crystal & case & theory & sphere-integrated magnetic moment on the S after 8.45 fs [μ_B] & sphere-integrated magnetic moment on the S after 18.21 fs [μ_B] & sphere-integrated magnetic moment on the S after 30.67 fs [μ_B] & sphere-integrated magnetic moment on the S after 44.03 fs [μ_B] & sphere-integrated magnetic moment on the S after 68.84 fs [μ_B] & sphere-integrated magnetic moment on the S after 98.54 fs [μ_B] \\
\hline
initially clean Cu(111) with 9.1 S atoms added per nm² & recoil ejection of S from the surface, outermost S atom with 3 S-Cu bonds to the surface, 6.884 eV recoil along the outward surface normal, 0.66 nm² cell, 0 K, single trajectory & r²SCAN molecular dynamics & 0.00 & 0.00 & 0.55 & 0.76 & 0.97 & 1.05 \\